Calculated properties

## Cu(100) with 5.9 Cl/nm² on the terrace, etch step *CuCl + *Cl → CuCl2(g) (the Cu is an adatom, and takes Cl from the terrace), 1.01 nm^2 surface supercell
r²SCAN+rVV10 results
Cu-Cl distance at the transition state (a bond that the reaction forms): 2.91 Å
Cu-Cl distance at the transition state (a bond that the reaction breaks, shortest of 4): 2.29 Å
Cu-Cl distance at the transition state (a bond that the reaction breaks, longest of 4): 3.01 Å
lower bound on the transition state's imaginary frequency: 91 cm-1